DFT results

Task: estimate the GLLB-SC result for anti-Ruddlesden-Popper Ca4P2O (+0.75% biaxial strain parallel to (110)).
Answer: hole mass (harmonic mean over directions) 0.524 m_e

Q: What does DFT-PBEsol give for hexagonal GaInY2O6 (#187) (+2% strain along the [11-20] axis, no transverse cell relaxation)?
A: The hole mass (harmonic mean over directions) is 1.163 m_e, the energy relative to the unstrained cell is 3.819 meV/atom and the uniaxial stress, positive in tension is 4.577 GPa.